At the r²SCAN level, Y2Ni2Ir2P3 (I-4m2) shows a mass per unit volume of 9.04 g cm⁻³, an E_hull (compound itself excluded from the hull) of -31 meV atom⁻¹, a cohesive energy of the solid of 5.80 eV atom⁻¹ and a DOS at EF of 0.41 per eV per atom.

At the r²SCAN level, LaPdGa6 (P4/mmm) shows a mass per unit volume of 7.25 g cm⁻³, a cohesive energy of the solid of 3.71 eV atom⁻¹ and a DOS at EF of 0.30 per eV per atom.

At the r²SCAN level, BeTe (P-3m1) shows a mass per unit volume of 4.59 g cm⁻³, an E_hull (compound itself excluded from the hull) of 98 meV atom⁻¹ and a cohesive energy of the solid of 3.40 eV atom⁻¹. When BeTe (F-43m) is measured, the cohesive energy is 661 kJ/mol, or 3.43 eV per atom (heats of formation). When BeTe (zincblende, F-43m) is measured, the density is 5.09 g/cm³ (calculated (X-ray) density).

According to r²SCAN, CsK2CuO2 (I4/mmm) has a mass per unit volume of 3.79 g cm⁻³ and an E_hull (compound itself excluded from the hull) of -1 meV atom⁻¹.

According to r²SCAN, TaNiIr (Imm2) has a mass per unit volume of 16.79 g cm⁻³, a cohesive energy of the solid of 7.04 eV atom⁻¹ and a DOS at EF of 0.46 per eV per atom.

According to GGA-PBE, Nb2Ir2BeGa2 (I-42d) has a mass per unit volume of 10.73 g cm⁻³, an E_hull (compound itself excluded from the hull) of 12 meV atom⁻¹ and a cohesive energy of the solid of 5.83 eV atom⁻¹.

At the PBE+U level, FeRuBr6 (C2/m) shows a mass per unit volume of 3.70 g cm⁻³ and a DOS at EF of 0.78 per eV per atom.

According to r²SCAN, double perovskite NaLa2TaO6 has a mass per unit volume of 6.91 g cm⁻³, an E_hull (compound itself excluded from the hull) of -6 meV atom⁻¹ and a cohesive energy of the solid of 6.75 eV atom⁻¹.

At the r²SCAN level, Sr4SiI3Br (C2/m) shows a mass per unit volume of 3.84 g cm⁻³, an E_hull (compound itself excluded from the hull) of 31 meV atom⁻¹ and a cohesive energy of the solid of 3.44 eV atom⁻¹.

At the r²SCAN level, NaNi2P (P63/mmc) shows a mass per unit volume of 4.44 g cm⁻³, an E_hull (compound itself excluded from the hull) of 101 meV atom⁻¹, a cohesive energy of the solid of 3.79 eV atom⁻¹ and a DOS at EF of 0.55 per eV per atom.

According to r²SCAN, MnCoGa2 (P42/mnm) has a mass per unit volume of 6.98 g cm⁻³, a cohesive energy of the solid of 3.57 eV atom⁻¹ and a DOS at EF of 0.34 per eV per atom.

At the r²SCAN level, Y2ThSi3 (Cmcm) shows a mass per unit volume of 6.01 g cm⁻³, an E_hull (compound itself excluded from the hull) of 30 meV atom⁻¹, a cohesive energy of the solid of 5.51 eV atom⁻¹ and a DOS at EF of 0.54 per eV per atom.